Computed values

initially clean monoclinic HfO2(-111) with 1.5 O per nm² each replaced by 2 F, removal of one surface atom as HfF4(g), 1.31 nm² cell / RPBE//r2SCAN+rVV10 (remark: not checked against measurements; an upper bound) / minimum removal energy over the sites sampled, any ligands coming from the surface 4.45 eV
cubic platinum (space group Fm-3m), B step edge (close-packed, triangular microfacet) on the (111) face, unreconstructed, one layer high, from the vicinal (775) surface with terraces 15.2 Å wide / DFT (PBEsol) (remark: the same calculation in r2SCAN+rVV10 missed its lab check) / step formation energy E_step per unit cell along the step 277 meV / E_step per unit length 100.0 meV/Å
gas-phase abstraction Ir(EtCp)(chd) + OH → Ir(cyclo[C(CH2CH2)CHCHCHCH])(chd) + H2O, chd: 1,3-cyclohexadiene / r2SCAN-D4//ωB97X-D3(BJ) (remark: the same calculation in ωB97M-V missed its lab check on transition metals' reaction enthalpies) / ΔrH(298 K) -76.6 kJ/mol
zinc-blende gallium monophosphide, Si-for-P substitution, with the pure elements as reservoirs / rev-vdW-DF2 with HSE06 band edges (remark: not checked against measurements) / E_form (EF at midgap) 1.25 eV / lowest-formation-energy charge state at midgap -1 e
gaseous Ru(CO)2(PF3)⁺, cation of: dicarbonyl(trifluorophosphine)ruthenium / ωB97M-V//ωB97X-D3(BJ) / multiplicity of the most stable spin state 2
the gas-phase dissociative electron attachment e⁻ + MoHCl3 → MoCl3⁻ + H / PBE0-D3(BJ)//ωB97X-D3(BJ) (remark: not checked against measurements) / reaction threshold energy from thermochemistry at 0 K -0.08 eV
wurtzite aluminium nitride, As-for-Al substitution / DD-RSH-CAM (remark: a charge may not be stable; a further charge may be stable) / minimum stable charge q_min -4 e
gas-phase dissociation GaMe2(nBu)⁺ → GaMe(nBu)⁺ + CH3 / ωB97M-V//ωB97X-D3(BJ) (remark: not checked against measurements) / dissociation energy (T = 0 K) 0.81 eV
a single Ru adatom at a close-packed step of Mo(110) / transition-state theory on RPBE with r2SCAN+rVV10's prefactor (remark: the same calculation in r2SCAN+rVV10 missed its lab check on barriers) / Γ_hop per path for step descent at 25 °C 4.7e-09 s⁻¹ / Γ_hop per path for step descent at 100 °C 6.8e-05 s⁻¹ / Γ_hop per path for step descent at 250 °C 3.8 s⁻¹ / Γ_hop per path for step descent at 400 °C 1600 s⁻¹
aqueous oxidation of the Si-H bond of Si(OSiH3)(SiH3)2-H (a cluster model of silicon's native oxide) by peracetic acid, 3 further explicit waters, etchant at 1 mol/L, multistep oxidation / B3LYP-D4/C-PCM (remark: this method missed its lab check) / ΔG at 25 °C from the lower to the upper of the two points defining the ωB97M-V barrier 99.3 kJ/mol
the aqueous cleavage of the Si-O bond of Si(CH3)2(OH)-OSi(OH)3 (a cluster model of a low-k organosilicate) by OH⁻, 3 further explicit waters, etchant at 1 mol/L, associative path / ωB97M-V/SMD//B3LYP-D4 (remark: this method missed its lab check) / G_rel of the reactant complex (RC) at 25 °C, with the infinitely separated reactants set to zero -24.4 kJ/mol / ΔG_TS1 relative to the sum of the isolated reactants (Si–O bond making, T = 25 °C) 49.8 kJ/mol / G(adduct intermediate) − G(separated reactants) at 25 °C 40.9 kJ/mol / ΔG‡(TS2) with respect to the separated reactants for Si–O bond scission at 25 °C 52.7 kJ/mol / ΔG of the product complex vs. separated reactants (25 °C) -3.6 kJ/mol
gaseous MoF2(OH)⁻, triplet, anion of: difluoro(hydroxo)molybdenum / B2GP-PLYP-D3(BJ)//ωB97X-D3(BJ) (remark: the singlet is spin-contaminated, so the true gap is probably about twice this; a ground state's spin is unsure; spin-contaminated) / singlet energy relative to the triplet (without ZPE) 0.42 eV
PH3 on Si(111) whose top Si atoms each carry one H, coverage 0.87 per nm², intact / r2SCAN+rVV10 / shortest non-bonded adsorbate P to surface H distance 2.91 Å / maximum adsorption-induced P–H bond length change 0.001 Å
gaseous Nb(NtBu)Br3, name: tribromo(tert-butylimido)niobium / binary-encounter-Bethe (BEB) theory on Hartree-Fock orbitals with an ωB97M-V threshold (remark: not checked against measurements; Hartree-Fock's electronic state may differ from DFT's) / total EI cross section (70 eV) 27.1 Å² / total EI cross section (100 eV) 26.1 Å² / total EI cross section (200 eV) 20.3 Å² / total EI cross section (500 eV) 11.8 Å² / total EI cross section (1000 eV) 7.09 Å²
fcc Ir (space group Fm-3m), Ti migration by the vacancy mechanism, path: the lowest for long-range travel, on Ir's site, paired with a vacancy of Ir / DFT (PBEsol) (remark: a rival form or path lies close; this method missed its lab check) / volume of migration, defined as +∂Em/∂p 3.3 Å3 / dE_m/dε for in-plane biaxial strain, (111) plane (ε > 0 in tension, min. over orientations) -154 meV/% / strain derivative of the migration barrier for biaxial strain in the (111) plane (tensile positive), maximum over orientations -80 meV/% / minimum strain derivative of the migration barrier over orientations, uniaxial stress along [100] (tensile strain positive) -193 meV/% / upper limit over orientations of the slope of hopping barrier versus tensile strain, uniaxial loading along [100] 66 meV/%
loss of H⁻ from gaseous CHF2O⁻ to give COF2, parent molecule: difluoromethoxy radical / ωB97M-V//ωB97X-D3(BJ) (remark: not checked against measurements) / dissociation energy (T = 0 K) 3.12 eV